DFT results

Within RPBE//rev-vdW-DF2, the reaction Ru(cyclo[C(C(CH3)2)CHCHC(CH3)CHCH])* → Ru* + cyclo[C(C(CH3)2)CHCHC(CH3)CHCH]* on Ru(10-11) is found to have an activation barrier from the adsorbed reactant of 1.40 eV.

Within r2SCAN+rVV10//rev-vdW-DF2, SiCl2F(ads) → SiClF(ads) + Cl(ads) on CoSi(100) with mixed Co/Si termination (remark: the same calculation in rev-vdW-DF2 missed its lab check; the slab's lower magnetic state isn't used) is found to have an activation barrier from the adsorbed reactant of 0.13 eV.

the reaction cyclo[CH2CH2CH2CHCH]* → cyclo[CH2CH2CHCHCH]* + H* on Mo/Si-terminated tetragonal MoSi2(110) was studied in r2SCAN+rVV10//rev-vdW-DF2 (remark: the same calculation in rev-vdW-DF2 missed its lab check), where its activation barrier from the adsorbed reactant equals 0.67 eV and its energy of the transition state relative to the gas-phase reactant equals -0.66 eV.

Within optB88-vdW//rev-vdW-DF2, breakdown of RhCl(PF3)* into RhCl* and PF3* on an Rh(111) surface carrying a preadsorbed I layer of 4.0 atoms per nm² (1.01 nm² surface supercell) (remark: the same calculation in rev-vdW-DF2 missed its lab check on clean surfaces' barriers; the barrier may be too high, as the path starts above the reactants' lowest state) is found to have an activation barrier from the adsorbed reactant of 1.11 eV, a reverse activation barrier from the separately adsorbed products of 1.25 eV and an energy of the transition state less that on the clean surface, both relative to the gas of 0.88 eV.

Within RPBE//rev-vdW-DF2, the reaction Ni(cyclo[C(CHCH3)CHCHCHCH])* → Ni* + cyclo[C(CHCH3)CHCHCHCH]* on Ni(111) is found to have an activation barrier from the adsorbed reactant of 0.39 eV.

scission of surface-bound CHC into surface-bound CH and a carbon adatom on Cu(111) was studied in RPBE//rev-vdW-DF2 (remark: the saddle has no imaginary mode on a rigid slab), where its activation barrier from the adsorbed reactant equals 2.84 eV.

Within rev-vdW-DF2, PF2* -> PF* + F* on δ-Ni2Si(100) with Ni termination, in the b < a < c setting (remark: this method missed its lab check) is found to have an activation barrier from the adsorbed reactant of 0.91 eV.

Within RPBE//rev-vdW-DF2, the reaction Ni(acac)* → Ni(CH3C(O)CHC(CH2)O)* + H* on Ni/Si-terminated NiSi(010) (axes b < a < c) (acac: acetylacetonate) is found to have an activation barrier from the adsorbed reactant of 0.73 eV.

Within rev-vdW-DF2, dissociation of adsorbed AlCl3 into AlCl2* and Cl* on Al-terminated θ-CuAl2(001) (remark: this method missed its lab check) is found to have an activation barrier from the adsorbed reactant of 0.28 eV and an energy of the transition state relative to the gas-phase reactant of -1.55 eV.

Within r2SCAN+rVV10//rev-vdW-DF2, SiH3SiH(a) → SiH3(a) + SiH(a) on the (110) face of CsCl-prototype RuSi terminated by both Ru and Si (remark: the same calculation in rev-vdW-DF2 missed its lab check; a bond is so stretched that an adsorbate may be little more than its pieces) is found to have an activation barrier from the adsorbed reactant of 0.68 eV.

the dissociation step *CHCO → *CH + *CO on the (111) facet of Ir was studied in RPBE//rev-vdW-DF2, where its activation barrier from the adsorbed reactant equals 0.39 eV.

dissociation of adsorbed CH3CH2CH3 into CH3CH2CH2* and H* on Si-terminated CoSi2(111) was studied in optB88-vdW//rev-vdW-DF2 (remark: the same calculation in rev-vdW-DF2 missed its lab check), where its activation barrier from the adsorbed reactant equals 1.39 eV and its energy of the transition state relative to the gas-phase reactant equals 1.02 eV.